Relaxed structures from a DFT study of Bi on S's site in Ge4SeS3 (P-1)

They can include metastable forms and reference structures, such as a clean host or a free molecule. Learned potentials proposed many of the starting structures, and made any amorphous part.

A periodic cell (BiGe32S23Se8, charge -1), relaxed in r2SCAN+rVV10 with forces of up to 0.25 eV/Å left:
64
Lattice="2.3529 -11.3034 -0.0003 -11.5463 -0.0593 -0.0006 -3.515 2.8268 -10.6645" pbc="T T T"
Ge -1.109 -7.38 -9.469
Ge -6.848 -7.435 -9.408
Ge -10.342 -4.641 -9.396
Ge -4.564 -4.606 -9.386
Ge -8.027 -1.81 -9.41
Ge -2.27 -1.762 -9.41
Ge -11.472 1.012 -9.373
Ge -5.646 1.01 -9.35
S -9.22 -7.877 -9.082
S -3.439 -7.87 -9.064
S -12.749 -5.04 -9.058
S -10.415 -2.216 -9.082
S -13.862 0.604 -9.075
S -8.05 0.618 -9.073
S -6.943 -5.036 -9.007
S -4.629 -2.188 -8.992
Se -0.569 -7.776 -6.981
S -9.793 -5.027 -7.018
S -10.924 0.606 -7.018
S -5.146 0.619 -6.959
Se -6.337 -7.822 -6.924
S -4.001 -5.05 -6.944
Se -7.535 -2.158 -6.905
Se -1.765 -2.111 -6.922
Ge -9.628 -7.428 -6.706
Ge -3.809 -7.435 -6.662
Ge -7.428 -4.681 -6.652
Ge -1.644 -4.662 -6.662
Ge -10.803 -1.796 -6.707
Ge -8.551 0.969 -6.709
Ge -2.773 1.012 -6.694
Ge -5.013 -1.776 -6.631
Ge -1.894 -6.763 -4.131
Ge -9.955 -9.5 -3.997
Ge -4.175 -9.538 -3.998
Ge -7.684 -6.752 -3.993
Ge -11.064 -3.861 -3.994
Ge -5.295 -3.88 -3.971
Ge -8.863 -1.136 -3.976
Ge -3.145 -1.026 -4.005
Se -10.898 -6.388 -3.871
S -1.8 -9.171 -3.768
Se -12.168 -0.707 -3.767
S -7.586 -9.161 -3.691
Se -5.178 -6.41 -3.729
S -8.693 -3.523 -3.658
S -2.94 -3.414 -3.673
Se -6.369 -0.757 -3.723
S -4.683 -9.216 -1.616
S 1.063 -9.07 -1.637
S -8.072 -6.358 -1.614
S -5.748 -3.539 -1.586
S 0.001 -3.398 -1.617
S -9.277 -0.685 -1.614
S -3.512 -0.614 -1.632
Ge -1.322 -9.487 -1.394
Ge -10.516 -6.715 -1.363
Bi -2.183 -6.369 -1.368
Ge -7.035 -9.59 -1.339
Ge -8.142 -3.96 -1.295
Ge -2.405 -3.634 -1.314
Ge -11.629 -1.091 -1.285
Ge -4.881 -6.821 -1.224
Ge -5.838 -1.115 -1.228

A periodic cell (BiGe32S23Se8, charge +1), relaxed in r2SCAN+rVV10 with forces of up to 0.16 eV/Å left:
64
Lattice="2.3529 -11.3034 -0.0003 -11.5463 -0.0593 -0.0006 -3.515 2.8268 -10.6645" pbc="T T T"
Ge -1.223 -7.313 -9.584
Ge -6.798 -7.582 -9.371
Ge -10.473 -4.584 -9.425
Ge -8.096 -1.803 -9.386
Ge -2.291 -1.747 -9.45
Ge -11.482 0.971 -9.35
Ge -5.705 1.027 -9.378
Ge -4.439 -4.643 -9.301
S -9.191 -7.906 -9.086
S -3.526 -7.827 -9.112
S -12.934 -4.979 -9.115
S -10.474 -2.184 -9.076
S -4.668 -2.221 -9.108
S -13.88 0.604 -9.089
S -8.1 0.609 -9.067
S -6.88 -5.135 -9.027
S -9.857 -5.017 -7.072
Se -0.552 -7.778 -7.048
S -4.073 -5.008 -6.953
S -10.935 0.601 -6.985
S -5.185 0.635 -7.013
Se -6.337 -7.835 -6.862
Se -7.579 -2.159 -6.917
Se -1.816 -2.094 -6.935
Ge -9.6 -7.42 -6.752
Ge -3.838 -7.417 -6.724
Ge -1.689 -4.609 -6.724
Ge -10.844 -1.8 -6.682
Ge -5.049 -1.773 -6.73
Ge -8.553 0.931 -6.675
Ge -2.804 0.997 -6.722
Ge -7.539 -4.657 -6.624
Ge -1.584 -6.905 -4.582
Ge -9.83 -9.506 -3.998
Ge -4.157 -9.48 -3.955
Ge -11.096 -3.885 -3.987
Ge -8.898 -1.116 -3.975
Ge -3.176 -0.913 -4.015
S -1.723 -9.213 -3.86
Se -10.725 -6.418 -3.858
Ge -5.329 -3.856 -3.94
Ge -7.417 -6.772 -3.774
Se -12.168 -0.714 -3.766
Se -6.394 -0.725 -3.753
S -8.743 -3.511 -3.658
S -3.02 -3.298 -3.696
S -7.445 -9.167 -3.607
Se -4.853 -6.31 -3.508
Bi -2.459 -6.257 -1.882
S 1.148 -9.113 -1.628
S -5.81 -3.492 -1.579
S -0.086 -3.44 -1.62
S -9.282 -0.741 -1.598
S -3.547 -0.531 -1.631
Ge -1.285 -9.428 -1.47
S -4.576 -9.337 -1.493
S -8.059 -6.347 -1.488
Ge -10.466 -6.776 -1.35
Ge -8.191 -3.887 -1.281
Ge -2.517 -3.533 -1.339
Ge -11.651 -1.117 -1.287
Ge -5.9 -1.049 -1.254
Ge -6.97 -9.666 -1.249
Ge -4.569 -7.167 -0.373

A periodic cell (BiGe32S23Se8, charge +3), relaxed in r2SCAN+rVV10 with forces of up to 0.10 eV/Å left:
64
Lattice="2.3529 -11.3034 -0.0003 -11.5463 -0.0593 -0.0006 -3.515 2.8268 -10.6645" pbc="T T T"
Ge -1.192 -7.395 -9.71
Ge -2.322 -1.708 -9.461
Ge -6.773 -7.651 -9.387
Ge -4.441 -4.569 -9.382
Ge -8.087 -1.738 -9.394
Ge -5.739 1.031 -9.39
Ge -10.309 -4.496 -9.332
Ge -11.478 0.933 -9.339
S -12.633 -5.007 -9.187
S -9.163 -7.941 -9.064
S -3.495 -7.8 -9.143
S -6.832 -5.132 -9.053
S -4.681 -2.196 -9.107
S -13.901 0.621 -9.079
S -8.138 0.652 -9.05
S -10.455 -2.18 -9.049
S -9.773 -5.073 -7.089
S -3.981 -4.992 -7.059
Se -0.483 -7.831 -7.039
Se -1.813 -2.114 -6.959
S -10.961 0.614 -6.962
S -5.218 0.651 -7.021
Se -6.315 -7.792 -6.866
Se -7.591 -2.134 -6.921
Ge -3.827 -7.385 -6.79
Ge -1.622 -4.597 -6.769
Ge -9.505 -7.492 -6.726
Ge -5.077 -1.747 -6.7
Ge -2.829 0.92 -6.703
Ge -7.464 -4.61 -6.592
Ge -10.859 -1.776 -6.618
Ge -8.574 0.955 -6.649
Ge -1.621 -7.035 -4.868
Ge -4.157 -9.489 -3.967
Ge -5.359 -3.811 -3.981
Ge -8.914 -1.137 -3.971
Ge -3.191 -0.896 -4.008
Ge -9.832 -9.438 -3.931
Ge -11.195 -3.855 -3.949
S -1.727 -9.241 -3.847
Ge -7.456 -6.784 -3.796
Se -12.199 -0.652 -3.772
Se -4.939 -6.273 -3.682
S -8.804 -3.548 -3.673
S -3.036 -3.298 -3.72
Se -6.408 -0.709 -3.728
S -7.443 -9.178 -3.602
Se -11.088 -6.342 -3.518
Bi -2.59 -6.297 -2.061
S -5.823 -3.492 -1.612
S -0.155 -3.379 -1.599
S -9.319 -0.745 -1.592
S -3.529 -0.559 -1.615
S 1.198 -9.132 -1.529
S -7.996 -6.319 -1.504
Ge -1.248 -9.446 -1.418
S -4.63 -9.349 -1.444
Ge -2.544 -3.601 -1.374
Ge -7.003 -9.677 -1.261
Ge -8.199 -3.871 -1.322
Ge -11.692 -1.063 -1.304
Ge -5.898 -1.081 -1.239
Ge -10.297 -6.815 -1.029
Ge -4.562 -7.29 -0.29

A periodic cell (BiGe32S23Se8, charge +3, atomic moments summing to 1.4 μB), relaxed in r2SCAN+rVV10:
64
Lattice="2.3529 -11.3034 -0.0003 -11.5463 -0.0593 -0.0006 -3.515 2.8268 -10.6645" pbc="T T T"
Ge -1.211 -7.377 -9.66
Ge -6.782 -7.606 -9.384
Ge -10.407 -4.546 -9.361
Ge -8.089 -1.79 -9.358
Ge -2.276 -1.748 -9.442
Ge -5.764 1.025 -9.431
Ge -4.408 -4.634 -9.329
Ge -11.46 0.952 -9.337
S -12.794 -5.02 -9.163
S -9.166 -7.929 -9.07
S -3.514 -7.841 -9.143
S -4.648 -2.238 -9.12
S -13.853 0.586 -9.055
S -6.836 -5.129 -9.024
S -10.466 -2.191 -9.05
S -8.123 0.617 -9.044
S -9.818 -5.062 -7.089
S -5.18 0.613 -7.095
Se -0.507 -7.834 -7.047
S -4.011 -5.017 -6.999
S -10.939 0.582 -6.971
Se -6.325 -7.822 -6.878
Se -7.573 -2.154 -6.904
Se -1.799 -2.136 -6.935
Ge -5.042 -1.78 -6.75
Ge -9.542 -7.475 -6.738
Ge -3.829 -7.428 -6.746
Ge -1.642 -4.633 -6.744
Ge -2.82 0.946 -6.704
Ge -7.502 -4.642 -6.601
Ge -10.836 -1.814 -6.645
Ge -8.56 0.942 -6.643
Ge -1.505 -6.974 -4.728
Ge -9.819 -9.501 -3.97
Ge -11.122 -3.892 -3.97
Ge -8.916 -1.1 -3.955
Ge -3.155 -0.911 -4
Ge -4.17 -9.452 -3.925
Ge -5.346 -3.8 -3.949
S -1.717 -9.238 -3.835
Ge -7.476 -6.762 -3.781
Se -10.786 -6.409 -3.754
S -3.013 -3.304 -3.67
Se -12.158 -0.72 -3.75
Se -6.409 -0.677 -3.733
S -7.439 -9.166 -3.586
Se -4.922 -6.275 -3.61
S -8.771 -3.502 -3.643
Bi -2.614 -6.303 -1.986
S 1.204 -9.143 -1.574
S -5.818 -3.46 -1.589
S -0.13 -3.433 -1.586
S -9.314 -0.725 -1.57
S -3.531 -0.543 -1.601
S -8.007 -6.33 -1.481
Ge -1.218 -9.435 -1.447
S -4.633 -9.295 -1.439
Ge -8.191 -3.867 -1.274
Ge -2.498 -3.572 -1.334
Ge -11.666 -1.1 -1.28
Ge -7.009 -9.655 -1.241
Ge -10.374 -6.79 -1.198
Ge -5.905 -1.035 -1.241
Ge -4.603 -7.218 -0.245

A periodic cell (BiGe32S23Se8, atomic moments summing to 0.7 μB), relaxed in r2SCAN+rVV10 with forces of up to 0.19 eV/Å left:
64
Lattice="2.3529 -11.3034 -0.0003 -11.5463 -0.0593 -0.0006 -3.515 2.8268 -10.6645" pbc="T T T"
Ge -1.133 -7.368 -9.476
Ge -6.833 -7.439 -9.41
Ge -10.353 -4.64 -9.372
Ge -8.047 -1.805 -9.419
Ge -2.273 -1.774 -9.421
Ge -11.47 0.996 -9.366
Ge -5.682 1.023 -9.35
Ge -4.528 -4.638 -9.278
S -9.204 -7.88 -9.092
S -3.468 -7.839 -9.058
S -10.428 -2.218 -9.076
S -13.867 0.585 -9.076
S -8.078 0.624 -9.077
S -12.77 -5.03 -9.046
S -6.929 -5.032 -9.018
S -4.644 -2.211 -9.04
Se -0.553 -7.796 -6.986
S -9.803 -5.038 -7.004
S -10.933 0.603 -7.009
S -5.169 0.635 -6.972
Se -6.338 -7.816 -6.908
S -4.029 -5.024 -6.921
Se -7.558 -2.15 -6.914
Se -1.778 -2.119 -6.915
Ge -9.6 -7.443 -6.729
Ge -3.835 -7.426 -6.685
Ge -7.442 -4.671 -6.655
Ge -1.653 -4.643 -6.672
Ge -10.809 -1.799 -6.703
Ge -5.044 -1.767 -6.668
Ge -8.557 0.96 -6.707
Ge -2.786 0.988 -6.701
Ge -1.775 -6.856 -4.319
Ge -9.947 -9.504 -3.995
Ge -4.188 -9.534 -4.016
Ge -7.675 -6.749 -3.965
Ge -11.084 -3.857 -3.987
Ge -8.876 -1.126 -3.981
Ge -3.143 -1.031 -3.99
Se -10.861 -6.399 -3.864
Ge -5.323 -3.857 -3.934
S -1.781 -9.215 -3.82
Se -12.17 -0.71 -3.756
S -7.585 -9.155 -3.68
Se -5.164 -6.381 -3.668
S -8.716 -3.515 -3.656
Se -6.378 -0.745 -3.738
S -2.962 -3.42 -3.643
S -4.678 -9.223 -1.623
S 1.065 -9.078 -1.622
S -8.115 -6.347 -1.591
Bi -2.232 -6.345 -1.558
S -5.788 -3.516 -1.574
S -0.001 -3.394 -1.611
S -9.275 -0.687 -1.612
S -3.527 -0.591 -1.619
Ge -1.322 -9.462 -1.432
Ge 0.999 -6.677 -1.358
Ge -7.031 -9.599 -1.327
Ge -8.183 -3.936 -1.289
Ge -2.402 -3.609 -1.285
Ge -11.624 -1.086 -1.273
Ge -4.896 -6.848 -1.168
Ge -5.866 -1.084 -1.237

A periodic cell (BiGe32S23Se8, charge +2, atomic moments summing to 0.7 μB), relaxed in r2SCAN+rVV10:
64
Lattice="2.3529 -11.3034 -0.0003 -11.5463 -0.0593 -0.0006 -3.515 2.8268 -10.6645" pbc="T T T"
Ge -1.214 -7.341 -9.623
Ge -2.301 -1.745 -9.457
Ge -6.776 -7.615 -9.375
Ge -10.424 -4.516 -9.417
Ge -8.106 -1.766 -9.389
Ge -5.724 1.027 -9.391
Ge -4.418 -4.632 -9.322
Ge -11.475 0.952 -9.343
S -9.17 -7.924 -9.084
S -3.515 -7.819 -9.115
S -12.82 -4.994 -9.139
S -10.48 -2.162 -9.064
S -4.667 -2.234 -9.108
S -13.882 0.597 -9.086
S -8.121 0.635 -9.052
S -6.843 -5.134 -9.029
S -9.832 -5.043 -7.122
Se -0.521 -7.816 -7.039
S -4.022 -5.007 -6.986
S -10.957 0.61 -6.967
S -5.194 0.63 -7.024
Se -6.332 -7.818 -6.86
Se -7.593 -2.149 -6.924
Se -1.823 -2.108 -6.938
Ge -9.557 -7.449 -6.755
Ge -3.838 -7.413 -6.737
Ge -1.648 -4.609 -6.731
Ge -5.064 -1.771 -6.728
Ge -8.572 0.944 -6.654
Ge -2.811 0.946 -6.721
Ge -7.529 -4.635 -6.611
Ge -10.861 -1.787 -6.647
Ge -1.561 -6.97 -4.718
Ge -9.828 -9.489 -3.977
Ge -11.128 -3.861 -3.971
Ge -5.341 -3.827 -3.958
Ge -8.897 -1.104 -3.965
Ge -3.167 -0.907 -4.004
Ge -4.153 -9.477 -3.948
S -1.721 -9.234 -3.848
Ge -7.451 -6.768 -3.777
Se -10.803 -6.384 -3.8
Se -12.164 -0.7 -3.769
S -8.761 -3.506 -3.663
S -3.022 -3.301 -3.71
Se -6.39 -0.71 -3.736
S -7.449 -9.162 -3.583
Se -4.905 -6.293 -3.576
Bi -2.544 -6.269 -1.975
S 1.165 -9.11 -1.595
S -5.82 -3.492 -1.591
S -0.118 -3.43 -1.613
S -9.307 -0.737 -1.584
S -3.528 -0.551 -1.616
S -4.612 -9.329 -1.458
S -8.054 -6.327 -1.489
Ge -1.261 -9.436 -1.447
Ge -2.536 -3.568 -1.359
Ge -10.439 -6.77 -1.272
Ge -8.202 -3.865 -1.293
Ge -11.678 -1.102 -1.286
Ge -6.987 -9.668 -1.233
Ge -5.891 -1.063 -1.241
Ge -4.551 -7.228 -0.308

A periodic cell (BiGe32S23Se8, charge +1), relaxed in r2SCAN+rVV10:
64
Lattice="2.3529 -11.3034 -0.0003 -11.5463 -0.0593 -0.0006 -3.515 2.8268 -10.6645" pbc="T T T"
Ge -8.065 -1.801 -9.457
Ge -2.268 -1.798 -9.454
Ge -6.924 -7.411 -9.416
Ge -1.039 -7.437 -9.401
Ge -11.444 0.986 -9.392
Ge -5.701 0.957 -9.409
Ge -10.305 -4.674 -9.341
Ge -4.58 -4.583 -9.318
S -3.464 -7.876 -9.155
S -13.851 0.56 -9.181
S -9.27 -7.887 -9.06
S -10.428 -2.247 -9.09
S -4.655 -2.181 -9.094
S -8.085 0.632 -9.127
S -12.69 -5.109 -9.018
S -6.955 -5 -9.04
S -5.139 0.636 -7.056
Se -6.394 -7.8 -6.953
S -9.796 -5.07 -6.974
S -4.034 -5.021 -6.999
S -10.943 0.575 -7.024
Se -0.599 -7.859 -6.883
Se -1.768 -2.183 -6.913
Se -7.58 -2.139 -6.949
Ge -2.734 0.915 -6.813
Ge -9.63 -7.47 -6.662
Ge -3.91 -7.407 -6.727
Ge -7.433 -4.663 -6.653
Ge -10.783 -1.821 -6.706
Ge -5.073 -1.758 -6.711
Ge -8.571 0.967 -6.745
Ge -1.643 -4.711 -6.648
Ge -2.976 -1.318 -4.26
Ge -4.483 -9.541 -4.026
Ge -5.286 -3.881 -3.978
Ge -8.997 -1.2 -3.997
Ge -10.021 -9.538 -3.86
Bi -1.705 -9.542 -3.852
Ge -7.705 -6.82 -3.928
Ge -11.077 -3.928 -3.943
Se -6.563 -0.731 -3.793
Ge -1.908 -6.713 -3.745
Se -10.972 -6.42 -3.675
Se -5.189 -6.394 -3.725
S -2.874 -3.673 -3.675
S -8.72 -3.57 -3.665
Se -12.172 -0.762 -3.72
S -7.554 -9.218 -3.634
S -3.693 -0.343 -1.9
S -4.661 -9.192 -1.624
S -8.041 -6.357 -1.559
S -5.771 -3.456 -1.629
S -0.012 -3.514 -1.571
S -9.331 -0.737 -1.612
S -2.327 -6.309 -1.461
S 1.25 -9.109 -1.45
Ge -7.047 -9.616 -1.292
Ge -8.143 -3.922 -1.314
Ge -2.411 -3.864 -1.289
Ge -5.972 -1.006 -1.328
Ge -4.733 -6.777 -1.228
Ge -10.404 -6.746 -1.182
Ge -0.127 -1.115 -1.211
Ge -0.992 -9.546 -0.656

A periodic cell (BiGe32S23Se8, charge +1), relaxed in r2SCAN+rVV10:
64
Lattice="2.3529 -11.3034 -0.0003 -11.5463 -0.0593 -0.0006 -3.515 2.8268 -10.6645" pbc="T T T"
Ge -8.043 -1.816 -9.452
Ge -6.852 -7.388 -9.447
Ge -1.04 -7.423 -9.404
Ge -10.294 -4.679 -9.359
Ge -4.555 -4.617 -9.395
Ge -2.241 -1.8 -9.432
Ge -11.429 0.982 -9.374
Ge -5.652 0.975 -9.377
S -13.831 0.569 -9.152
S -3.382 -7.893 -9.076
S -12.682 -5.083 -9.064
S -6.934 -5.002 -9.065
S -10.41 -2.255 -9.081
S -4.63 -2.213 -9.114
S -8.061 0.614 -9.12
S -9.187 -7.888 -9.05
S -3.994 -5.021 -7.054
Se -6.313 -7.827 -6.997
S -9.773 -5.082 -6.99
Se -7.538 -2.165 -6.951
S -10.929 0.592 -7.02
S -5.124 0.591 -7.027
Se -0.548 -7.857 -6.89
Se -1.763 -2.139 -6.929
Ge -8.55 0.948 -6.761
Ge -2.73 0.899 -6.79
Ge -9.583 -7.468 -6.657
Ge -3.818 -7.405 -6.729
Ge -7.402 -4.682 -6.676
Ge -1.624 -4.667 -6.688
Ge -10.794 -1.811 -6.708
Ge -5.021 -1.812 -6.725
Ge -4.5 -9.61 -4.163
Ge -1.944 -6.383 -3.981
Ge -11.064 -3.853 -3.951
Ge -5.337 -3.822 -3.961
Ge -8.854 -1.16 -3.981
Ge -7.724 -6.755 -3.934
Ge -3.123 -1.03 -3.871
Ge -9.994 -9.519 -3.822
Bi -1.764 -9.127 -3.781
Se -5.198 -6.364 -3.767
Se -10.962 -6.34 -3.697
Se -12.17 -0.707 -3.715
Se -6.378 -0.748 -3.742
S -7.61 -9.154 -3.641
S -8.71 -3.524 -3.64
S -2.983 -3.423 -3.63
S -4.569 -9.167 -1.741
S -8.084 -6.327 -1.567
S -2.339 -6.251 -1.605
S -5.799 -3.508 -1.579
S -0.043 -3.447 -1.587
S -9.239 -0.692 -1.601
S 1.209 -9.1 -1.464
S -3.449 -0.691 -1.489
Ge -6.943 -9.604 -1.307
Ge -4.691 -6.748 -1.3
Ge -8.181 -3.899 -1.275
Ge -2.45 -3.839 -1.271
Ge -10.45 -6.707 -1.202
Ge -11.605 -1.12 -1.218
Ge -5.858 -1.087 -1.211
Ge -1.086 -9.618 -1.076

A periodic cell (BiGe72S53Se18, charge +2, atomic moments summing to 0.7 μB), relaxed in r2SCAN+rVV10:
144
Lattice="6.8548 8.5378 -10.6638 6.9353 8.5062 10.6651 10.3842 -8.4173 -10.6642" pbc="T T T"
Ge 14.558 1.179 -17.402
Ge 14.053 -1.056 -14.797
Ge 16.546 2.155 -14.655
Ge 13.071 4.786 -14.634
Ge 18.903 4.845 -14.616
Se 13.212 2.244 -14.439
Se 19.034 2.347 -14.36
S 15.434 5.178 -14.307
S 21.249 5.193 -14.305
S 13.804 -0.581 -12.413
S 11.478 -3.414 -12.263
S 10.308 2.239 -12.258
S 16.058 2.346 -12.303
S 12.592 5.074 -12.267
S 18.353 5.148 -12.262
Ge 11.414 -1 -12.006
Ge 13.695 1.839 -11.989
Ge 10.205 4.662 -11.97
Ge 15.958 4.761 -11.953
Ge 12.541 7.496 -11.904
Ge 18.306 7.557 -11.903
Ge 10.485 -7.342 -9.415
Ge 12.84 -4.537 -9.37
Ge 9.323 -1.673 -9.433
Ge 15.102 -1.616 -9.424
Ge 11.642 1.138 -9.37
Ge 17.383 1.17 -9.375
Ge 8.159 3.94 -9.418
Ge 13.899 4.01 -9.426
Ge 19.682 4.032 -9.445
Ge 10.499 6.785 -9.364
Ge 16.218 6.837 -9.385
Ge 22.007 6.859 -9.393
S 10.456 -4.936 -9.067
S 12.76 -2.096 -9.114
S 9.258 0.737 -9.057
S 15.02 0.778 -9.069
S 11.533 3.559 -9.088
S 17.308 3.572 -9.113
S 8.099 6.371 -9.126
S 13.839 6.429 -9.067
S 19.626 6.448 -9.082
S 10.363 9.205 -9.057
S 16.123 9.253 -9.08
S 21.905 9.279 -9.1
S 7.584 -4.954 -7.011
S 6.406 0.695 -7
S 12.174 0.715 -7.009
S 5.235 6.332 -7.048
S 10.973 6.373 -7.002
S 16.762 6.387 -7.024
Se 18.985 9.292 -6.95
Se 9.833 -2.076 -6.947
Se 8.625 3.591 -6.919
Se 14.4 3.618 -6.936
Se 7.447 9.19 -6.924
Se 13.218 9.268 -6.915
Ge 7.618 6.651 -6.788
Ge 9.944 -4.599 -6.697
Ge 6.566 -1.708 -6.707
Ge 12.335 -1.685 -6.73
Ge 8.769 1.063 -6.69
Ge 14.529 1.098 -6.68
Ge 5.368 3.927 -6.735
Ge 11.137 3.969 -6.721
Ge 16.909 3.99 -6.73
Ge 13.342 6.742 -6.7
Ge 19.119 6.775 -6.717
Ge 9.969 9.606 -6.696
Ge 15.736 9.641 -6.703
Ge 5.044 1.873 -3.956
Ge 10.835 1.909 -3.97
Ge 16.578 1.917 -3.963
Ge 18.801 4.63 -3.958
Ge 13.053 4.665 -3.956
Ge 15.395 7.572 -3.976
Ge 17.631 10.344 -3.962
Ge 14.25 13.228 -3.962
Ge 8.448 -0.966 -3.936
Ge 14.229 -0.951 -3.932
Ge 11.85 10.337 -3.931
Ge 7.26 4.68 -3.81
Ge 9.588 7.551 -3.765
Se 5.206 -0.649 -3.731
Se 10.962 -0.603 -3.73
Se 16.737 -0.596 -3.724
S 13.197 2.267 -3.656
S 18.944 2.254 -3.651
Se 3.977 4.915 -3.724
Se 9.749 5.063 -3.7
Se 15.55 5.052 -3.733
Bi 6.355 7.846 -3.659
S 17.76 7.935 -3.671
Se 14.358 10.698 -3.726
S 16.619 13.584 -3.657
S 7.401 2.277 -3.633
S 11.96 7.929 -3.646
S 2.298 -0.653 -1.571
S 8.06 -0.581 -1.568
S 13.827 -0.549 -1.573
S 4.537 2.183 -1.576
S 10.334 2.24 -1.594
S 16.096 2.253 -1.601
S 12.645 5.082 -1.582
S 14.924 7.889 -1.61
S 11.462 10.751 -1.554
S 13.766 13.547 -1.593
S 6.895 4.955 -1.432
S 9.249 7.869 -1.409
Ge 2.155 1.759 -1.29
Ge 7.949 1.829 -1.264
Ge 13.712 1.865 -1.293
Ge 16.034 4.665 -1.251
Ge 12.546 7.492 -1.271
Ge 11.383 13.177 -1.282
Ge 4.472 4.582 -1.193
Ge 10.293 4.628 -1.197
Ge 9.11 10.339 -1.175
Ge 14.874 10.306 -1.244
Ge 13.725 15.953 -1.232
Ge 6.959 7.313 -0.882
Ge 11.635 1.158 1.228
Ge 5.881 1.113 1.267
Ge 8.248 3.872 1.342
Ge 13.988 3.974 1.296
Ge 10.559 6.778 1.281
Ge 12.827 9.603 1.308
S 5.847 3.53 1.628
S 11.6 3.574 1.608
S 8.173 6.309 1.584
S 13.893 6.392 1.584
S 10.443 9.196 1.617
S 12.716 12.021 1.578
S 2.969 3.471 3.647
S 7.559 9.165 3.612
S 8.748 3.51 3.698
Se 5.21 6.378 3.691
Se 9.791 12.063 3.699
Se 10.987 6.406 3.766
Ge 7.709 6.771 3.944
Ge 5.335 3.846 3.978
Ge 11.121 3.877 3.982
Ge 9.929 9.539 3.963
Ge 9.629 7.452 6.722

A periodic cell (BiGe72S53Se18, charge -1), relaxed in r2SCAN+rVV10:
144
Lattice="6.8548 8.5378 -10.6638 6.9353 8.5062 10.6651 10.3842 -8.4173 -10.6642" pbc="T T T"
Se 17.801 0.869 -17.671
Ge 14.555 1.18 -17.373
Ge 13.995 -0.969 -14.644
Ge 16.49 2.119 -14.637
Ge 13.064 4.763 -14.615
Ge 18.869 4.819 -14.598
Se 14.327 -3.474 -14.368
Se 13.225 2.221 -14.405
Se 19.018 2.333 -14.378
S 15.413 5.184 -14.298
S 21.232 5.186 -14.301
S 13.682 -0.585 -12.259
S 16.063 2.342 -12.254
S 11.429 -3.397 -12.232
S 10.306 2.254 -12.233
S 12.569 5.062 -12.24
S 18.332 5.139 -12.236
Ge 11.309 -0.963 -11.931
Ge 13.692 1.842 -11.925
Ge 10.187 4.669 -11.939
Ge 15.931 4.744 -11.931
Ge 12.511 7.481 -11.876
Ge 18.275 7.542 -11.891
Ge 10.457 -7.289 -9.485
Ge 15.076 -1.63 -9.454
Ge 12.788 -4.477 -9.373
Ge 9.3 -1.663 -9.395
Ge 11.625 1.163 -9.362
Ge 17.403 1.179 -9.389
Ge 8.121 4.006 -9.417
Ge 13.884 4.02 -9.416
Ge 19.646 4.057 -9.425
Ge 10.43 6.803 -9.369
Ge 21.979 6.875 -9.405
Ge 16.223 6.834 -9.341
S 10.405 -4.878 -9.094
S 12.682 -2.063 -9.073
S 9.241 0.757 -9.064
S 15.02 0.779 -9.091
S 11.51 3.582 -9.068
S 17.277 3.619 -9.074
S 8.057 6.408 -9.11
S 13.831 6.432 -9.062
S 19.595 6.469 -9.083
S 10.347 9.232 -9.078
S 16.112 9.261 -9.051
S 21.877 9.299 -9.086
S 5.161 6.363 -7.056
S 7.564 -4.95 -6.981
S 6.386 0.708 -6.98
S 12.151 0.741 -7.004
S 10.959 6.388 -7.004
S 16.73 6.42 -6.983
Se 9.772 -2.046 -6.906
Se 15.555 -2.023 -6.944
Se 8.596 3.605 -6.927
Se 14.371 3.621 -6.928
Se 20.139 3.655 -6.933
Se 13.193 9.269 -6.911
Se 18.975 9.299 -6.914
Ge 9.94 -4.591 -6.684
Ge 6.523 -1.694 -6.677
Ge 12.281 -1.661 -6.704
Ge 8.758 1.081 -6.694
Ge 14.523 1.094 -6.717
Ge 5.326 3.974 -6.713
Ge 11.094 3.996 -6.696
Ge 16.879 4.019 -6.705
Ge 13.326 6.74 -6.694
Ge 7.519 6.768 -6.657
Ge 19.119 6.771 -6.684
Ge 9.915 9.648 -6.717
Ge 15.704 9.652 -6.681
Ge 8.407 -0.966 -3.91
Ge 14.221 -0.964 -3.943
Ge 5.043 1.861 -3.938
Ge 10.782 1.925 -3.935
Ge 16.56 1.926 -3.949
Ge 13.01 4.684 -3.927
Ge 18.795 4.659 -3.925
Ge 9.609 7.594 -3.869
Ge 15.346 7.61 -3.917
Bi 6.334 7.792 -3.925
Ge 11.879 10.313 -3.932
Ge 17.633 10.35 -3.944
Ge 14.231 13.237 -3.942
Ge 7.224 4.64 -3.849
Se 5.176 -0.668 -3.706
Se 10.926 -0.593 -3.713
Se 16.72 -0.59 -3.717
Se 9.724 5.068 -3.704
Se 15.51 5.076 -3.715
Se 14.386 10.712 -3.707
S 7.408 2.196 -3.627
S 13.155 2.281 -3.643
S 18.921 2.265 -3.639
S 12.032 7.924 -3.622
S 17.707 7.962 -3.63
S 16.597 13.6 -3.636
S 2.259 -0.642 -1.567
S 13.796 -0.558 -1.578
S 4.531 2.166 -1.569
S 10.292 2.245 -1.566
S 16.061 2.259 -1.583
S 12.601 5.086 -1.56
S 11.474 10.739 -1.563
S 13.738 13.551 -1.573
S 8.026 -0.601 -1.536
S 6.866 4.971 -1.478
S 9.207 7.879 -1.494
S 14.9 7.905 -1.545
Ge 2.143 1.773 -1.282
Ge 7.901 1.822 -1.272
Ge 13.678 1.859 -1.288
Ge 12.506 7.517 -1.272
Ge 11.355 13.157 -1.279
Ge 4.473 4.581 -1.213
Ge 10.23 4.655 -1.219
Ge 16.001 4.674 -1.227
Ge 6.801 7.425 -1.204
Ge 9.098 10.301 -1.222
Ge 14.864 10.32 -1.212
Ge 13.679 15.963 -1.212
Ge 5.867 1.125 1.26
Ge 11.63 1.159 1.265
Ge 8.205 3.943 1.329
Ge 13.971 3.983 1.33
Ge 10.469 6.802 1.273
Ge 12.799 9.628 1.323
S 5.811 3.536 1.615
S 11.582 3.576 1.622
S 8.103 6.355 1.635
S 13.856 6.401 1.62
S 10.416 9.225 1.618
S 12.678 12.048 1.592
S 2.936 3.514 3.655
S 8.717 3.517 3.694
S 7.534 9.173 3.655
Se 10.95 6.419 3.768
Ge 5.304 3.868 3.972
Ge 11.09 3.887 3.99
Ge 7.67 6.78 3.991
Ge 9.9 9.546 3.975
Ge 9.606 7.46 6.729
